Task: estimate the HSE06 ΔSCF on r2SCAN+rVV10 geometries result for a surface O atom (bonded to Si, and to Sb of the adsorbate; 0.4 Å below the adsorbate-free surface's top heavy atom) beside the adsorbed product of the step O-Sb(OEt)2* + H → O-Sb(OEt)(OCHMe)* + H2 (earlier: Sb(OEt)3 binds at O-H and loses OEt as EtOH) on hydroxylated α-cristobalite SiO2(101) (single silanols, 4.9 OH/nm²) (coverage 0.61 × 10¹⁴ cm⁻²) (remark: its lab check passed, but had no case like this; the product may have lower forms; less sure, as electrons probably drifted into a level that the hole pulls down).
Answer: BE(O 1s) relative to E_vac of the surface prior to adsorption (single-line experimental calibration) 537.00 eV and XPS chemical shift of O 1s from the substrate component -0.96 eV